DFT results

PBEsol ΔSCF on r2SCAN geometries gives N<sub>O</sub> in HfZrO<sub>4</sub> (Pc) (polar orthorhombic phase, Hf and Zr in alternate (001) planes, charge -1, on the O site with 2 Hf at 2.12 to 2.24 Å and 2 Zr at 2.15 to 2.26 Å, atom: Hf with 6 O at 2.05 to 2.25 Å and 1 N at 2.09 Å, 2.1 Å from the defect) (remark: such values missed their lab check, which had only other elements; the frozen core may make Hf's shifts 10 to 20% too large) a core-level Hf 4f binding-energy shift (relative to the perfect crystal) of -0.51 eV.